formula & system & theory & remark & result \\
\hline
the gas-phase ligand exchange WH3Cl3 + SiH4 → WH4Cl2 + SiH3Cl & - & PBE0-D3(BJ)//ωB97X-D3(BJ) & not checked against measurements & H(TS) − H(separated reactants) at 298 K on the singlet (S = 0) surface 55.6 kJ/mol \\
the gas-phase insertion Sn(CH3)4 + SiHCl → Sn(SiHClCH3)(CH3)3 & - & ωB97M-V//ωB97X-D3(BJ) & this method missed its lab check on activation energies & H(TS) − H(separated reactants) at 298 K on the singlet (S = 0) surface 19.5 kJ/mol \\
HF oxidative addition to [Ru(dmbd)(CO)$_{2}$] forming [RuH(dmbd)F(CO)$_{2}$] in the gas phase & dmbd: 2,3-dimethylbutadiene & r²SCAN-D4//ωB97X-D3(BJ) & the same calculation in ωB97M-V missed its lab check on activation energies; part of the path wasn't followed, so the barrier may be higher & H(TS) − H(separated reactants) at 298 K on the singlet (S = 0) surface 59.4 kJ/mol \\
gas-phase reaction Rh(CH$_{3}$O)$_{2}$F$_{4}$ + CH$_{3}$OH → Rh(CH$_{3}$O)$_{3}$F$_{3}$ + HF & - & PBE0-D3(BJ)//ωB97X-D3(BJ) & the same calculation in ωB97M-V missed its lab check on activation energies & ΔH‡(298 K) from separated reactants on the quartet surface 37.9 kJ/mol \\
gas-phase reaction Hf(CH3O)(MeCp)2(CH3) + SiH(NH2)3 → HfH(CH3O)(MeCp)(CH3) + Si(NH2)3(cyclo[C(CH3)CHCHCHCH]) & second reactant: a molecular model of a hydride on nitride; surface modeled: silicon nitride & PW6B95-D3(BJ)//ωB97X-D3(BJ) & not checked against measurements; the saddle lies below the separated products; another of the model's groups binds in the highest saddle, which may lie too low & H(TS) − H(separated reactants) at 298 K on the singlet (S = 0) surface 148.1 kJ/mol \\
gas-phase abstraction reaction between Cu(Me-amd) and hydrogen atoms producing Cu(CH$_{3}$NC(CH$_{2}$)NCH$_{3}$) plus H$_{2}$ & Me-amd: N,N'-dimethylacetamidinate & r²SCAN-D4//ωB97X-D3(BJ) & the same calculation in ωB97M-V missed its lab check on activation energies & ΔH‡(298 K) relative to separated reactants on the doublet surface -1.4 kJ/mol \\
the gas-phase insertion RhH(CO)4 + SiF2 → Rh(SiHF2)(CO)4 & - & PW6B95-D3(BJ)//ωB97X-D3(BJ) & the same calculation in ωB97M-V missed its lab check on activation energies & H(TS) − H(separated reactants) at 298 K on the singlet (S = 0) surface 75.8 kJ/mol \\
gas-phase reaction SiCl$_{3}$F + HCl → SiCl$_{4}$ + HF & - & PW6B95-D3(BJ)//ωB97X-D3(BJ) & the same calculation in ωB97M-V missed its lab check on activation energies & H(TS) − H(separated reactants) at 298 K on the singlet (S = 0) surface 169.3 kJ/mol \\
gas-phase abstraction TiCpCl3 + SiCl3 → TiCpCl2 + SiCl4 & - & r²SCAN-D4//ωB97X-D3(BJ) & the same calculation in ωB97M-V missed its lab check on activation energies & ΔH‡(298 K) relative to separated reactants on the doublet surface -15.0 kJ/mol \\
bimolecular gas-phase exchange W(CH$_{3}$)$_{6}$ + SiH$_{2}$Cl$_{2}$ → W(CH$_{3}$)$_{5}$Cl + SiH$_{2}$ClCH$_{3}$ & - & r²SCAN-D4//ωB97X-D3(BJ) & not checked against measurements & H(TS) − H(separated reactants) at 298 K on the singlet (S = 0) surface 131.1 kJ/mol \\
the gas-phase protolysis Ta(NH2)3Cl2 + NH3 → Ta(NH2)4Cl + HCl & - & ωB97M-V//ωB97X-D3(BJ) & this method missed its lab check on activation energies; the saddle lies below the separated products & H(TS) − H(separated reactants) at 298 K on the singlet (S = 0) surface 41.9 kJ/mol \\
the gas-phase protolysis Ru(Me-amd)2(CO)2 + HCOOH → Ru(Me-amd)(HCOO)(CO)2 + HMe-amd & HMe-amd: N,N'-dimethylacetamidine, Me-amd: N,N'-dimethylacetamidinate & PBE0-D3(BJ)//ωB97X-D3(BJ) & the same calculation in ωB97M-V missed its lab check on activation energies; the saddle lies below the separated products & H(TS) − H(separated reactants) at 298 K on the singlet (S = 0) surface 8.7 kJ/mol \\
bimolecular gas-phase exchange WH(O)F$_{3}$ + AlH$_{3}$ → WH$_{2}$(O)F$_{2}$ + AlH$_{2}$F & - & CCSD(T)//ωB97X-D3(BJ) (ωB97X-V for some structures) & not checked against measurements; the saddle lies below the separated products; its basis overbinds saddles with such heavy atoms, so the barrier is probably too low & H(TS) − H(separated reactants) at 298 K on the singlet (S = 0) surface -79.8 kJ/mol \\
gas-phase insertion SiH(N(CH3)2)3 + SiF2 → CH3N(CH3)Si(N(CH3)2)(SiHF2)N(CH3)CH3 & - & r²SCAN-D4//ωB97X-D3(BJ) & the same calculation in ωB97M-V missed its lab check on activation energies & H(TS) − H(separated reactants) at 298 K on the singlet (S = 0) surface 43.3 kJ/mol \\
gas-phase reaction Ta(CH$_{3}$)$_{3}$Cl$_{2}$ + HI → Ta(CH$_{3}$)$_{3}$ClI + HCl & - & r²SCAN-D4//ωB97X-D3(BJ) & the same calculation in ωB97M-V missed its lab check on activation energies & H(TS) − H(separated reactants) at 298 K on the singlet (S = 0) surface 51.4 kJ/mol \\
gas-phase ligand exchange MoHCp(CO)3 + SiH3N(CH3)2 → Mo(N(CH3)2)Cp(CO)3 + SiH4 & - & PW6B95-D3(BJ)//ωB97X-D3(BJ) & not checked against measurements; part of the path wasn't followed, so the barrier may be higher & H(TS) − H(separated reactants) at 298 K on the singlet (S = 0) surface 228.9 kJ/mol \\
gas-phase reaction Ta(CH$_{3}$O)$_{3}$Cl$_{2}$ + CH$_{3}$OH → Ta(CH$_{3}$O)$_{4}$Cl + HCl & - & PBE0-D3(BJ)//ωB97X-D3(BJ) & the same calculation in ωB97M-V missed its lab check on activation energies; the saddle lies below the separated products & H(TS) − H(separated reactants) at 298 K on the singlet (S = 0) surface -6.0 kJ/mol \\
the gas-phase protolysis Ni(EtCp)2 + HI → Ni(EtCp)I + EtCpH & EtCpH: 1-ethylcyclopentadiene & PBE0-D3(BJ)//ωB97X-D3(BJ) & the same calculation in ωB97M-V missed its lab check on activation energies & activation enthalpy at 298 K relative to the separated reactants on the triplet surface 28.6 kJ/mol \\
gas-phase reaction Mo(N(CH3)2)4 + Si(OH)(NH2)3 → Mo(OSi(NH2)3)(N(CH3)2)3 + HN(CH3)2 & second reactant: a molecular model of a silanol on nitride; surface modeled: silicon nitride & ωB97M-V//ωB97X-D3(BJ) & not checked against measurements & H(TS) − H(separated reactants) at 298 K on the singlet (S = 0) surface -13.1 kJ/mol \\
bimolecular gas-phase exchange InCl$_{3}$ + SiH$_{2}$I$_{2}$ → InCl$_{2}$I + SiH$_{2}$ClI & - & ωB97M-V//ωB97X-D3(BJ) & not checked against measurements & H(TS) − H(separated reactants) at 298 K on the singlet (S = 0) surface 23.0 kJ/mol \\
gas-phase oxidative addition Ru(Me-amd)2(CO) + SiH2Cl2 → Ru(Me-amd)2(SiH2Cl)Cl(CO) & Me-amd: N,N'-dimethylacetamidinate & ωB97M-V//ωB97X-D3(BJ) & this method missed its lab check on activation energies & H(TS) − H(separated reactants) at 298 K on the singlet (S = 0) surface -11.8 kJ/mol \\
oxidative addition IrCl(CO)$_{3}$(g) + CH$_{3}$CH$_{2}$I(g) → Ir(C$_{2}$H$_{5}$)ClI(CO)$_{3}$(g) & - & PBE0-D3(BJ)//ωB97X-D3(BJ) & the same calculation in ωB97M-V missed its lab check on activation energies; backside and radical paths weren't searched & H(TS) − H(separated reactants) at 298 K on the singlet (S = 0) surface 131.7 kJ/mol \\
Rh(C$_{2}$H$_{4}$)$_{2}$(acac) + CH$_{3}$OH → RhH(C$_{2}$H$_{4}$)$_{2}$(CH$_{3}$O)(acac) (gas phase, oxidative addition) & acac: acetylacetonate & PW6B95-D3(BJ)//ωB97X-D3(BJ) & the same calculation in ωB97M-V missed its lab check on activation energies & H(TS) − H(separated reactants) at 298 K on the singlet (S = 0) surface 165.2 kJ/mol \\
protonolysis reaction SnCl$_{4}$ + CH$_{3}$C(O)OH → Sn(CH$_{3}$C(O)O)Cl$_{3}$ + HCl in the gas phase & - & PW6B95-D3(BJ)//ωB97X-D3(BJ) & the same calculation in ωB97M-V missed its lab check on activation energies & H(TS) − H(separated reactants) at 298 K on the singlet (S = 0) surface 41.0 kJ/mol \\